Calculated properties

| Formula | Symmetry | Method | Reflectivity at 450 nm [%] | Reflectivity at 550 nm [%] | Reflectivity at 633 nm [%] | Reflectivity at 650 nm [%] |
|---|---|---|---|---|---|---|
| V3HfB4 | Pmm2 | r²SCAN | 48 | 48 | 52 | 52 |
| Ba2Pd7Al12 | P-6 | r²SCAN | 47 | 51 | 58 | 60 |
| In7Rh4Y3 | C2/m | r²SCAN | 50 | 59 | 60 | 60 |
| TiTaSi | Fddd | r²SCAN | 54 | 52 | 53 | 53 |
| Ga3Ag2Sr | Cmcm | r²SCAN | 64 | 64 | 62 | 61 |
| Ti6Sb2S | P-62m | r²SCAN | 49 | 52 | 61 | 62 |
| Al2Mg5Ba | Immm | r²SCAN | 69 | 68 | 64 | 63 |
| Al3Ag | P-1 | r²SCAN | 78 | 76 | 78 | 78 |
| CaLaZn4 | Imm2 | r²SCAN | 61 | 63 | 67 | 68 |
| Zn3Cu7Ni2 | I4/mmm | r²SCAN | 60 | 67 | 70 | 71 |
| BaPd3Si2 | C2/m | r²SCAN | 43 | 53 | 60 | 62 |
| MgCa2Si2 | P4/mbm | r²SCAN | 45 | 35 | 35 | 37 |
| Nb2S | C2/m | r²SCAN | 50 | 53 | 55 | 56 |
| PtCoSi4 | R-3m | r²SCAN | 35 | 35 | 35 | 36 |
| Ir2LaB2 | Fddd | r²SCAN | 46 | 39 | 35 | 34 |
| BaY2Si6 | P6/mmm | r²SCAN | 59 | 67 | 72 | 73 |
| In5Rh6La | Cmmm | r²SCAN | 51 | 51 | 51 | 51 |
| TaZr3Si2 | Fmm2 | r²SCAN | 50 | 51 | 55 | 56 |
| IrRuY2 | Fm-3m | r²SCAN | 33 | 38 | 57 | 60 |
| CuSc5S4 | C2/m | r²SCAN | 29 | 51 | 59 | 60 |
| GaInAg | Pmmm | r²SCAN | 75 | 75 | 71 | 71 |
| TaY2B6 | P6/mmm | r²SCAN | 43 | 47 | 48 | 48 |
| Ta3TiSc4N8 | R-3m | r²SCAN | 51 | 77 | 82 | 83 |
| Bi4AuRh | C2/c | r²SCAN+rVV10 | 56 | 56 | 58 | 58 |